DFT results

crystal; space group; system; method; remark; result
alpha-Al2O3; R-3c; La on Al's site next to Y on Al's site, charge +1, spin 1/2, about C1 symmetry, nucleus: O with 3 Al at 1.87 to 1.97 Å, 1 O at 2.12 Å and 1 Y at 2.51 Å, with the most spin; r2SCAN on HSE06 geometries; -; "¹⁷O CQ -6.00 MHz; ∫(ρ↑ − ρ↓) dV over the atom's Voronoi cell 0.419 electrons"
SiH2I2 adsorption on OH- and H-covered Ge(100)-2×1, one OH and one H per dimer, all OH on the same side of the row; -; coverage 0.78 per nm², reacted: split into SiO2H3I (with H2O2 from the surface, unbound), H (on Ge) and I (on Ge), 1 Si-H and 1 I-Si bonds opened; RPBE-D3//r2SCAN+rVV10; "not checked against measurements; other products may be lower"; reactive adsorption energy relative to the gas-phase molecule (negative = exothermic) -2.46 eV
β-Si3N4(0001) with NH2 at 6.0 × 10¹⁴ cm⁻² and NH at 6.0 × 10¹⁴ cm⁻²; -; "reaction N-SiH(NMe2)2* + N → N-SiH(NMe2)(NMeCH2)* + NH (hydrogen abstraction by a radical; following N-H* + SiH(NMe2)3 → N-SiH(NMe2)2* + HNMe2; the grafted Si is bonded to one NH of the surface), lateral cell size 1.50 nm²"; HSE06-D3(BJ)//r2SCAN+rVV10; "not checked against measurements; its electronic state is in doubt"; reverse activation barrier Ea,r with respect to the adsorbed products 0.37 eV
(001)-oriented SrTiO3/SrHfO3 perovskite superlattice; -; 1/3 period, free-standing, monoclinic Pc, apc ≤ bpc; r2SCAN+rVV10; "not checked against measurements; the cell is polar, so this may be a frozen ferroelectric's response; omits the quantum motion that keeps real SrTiO3 non-polar"; ionic polarization calculated from formal charges 7.1 μC cm⁻²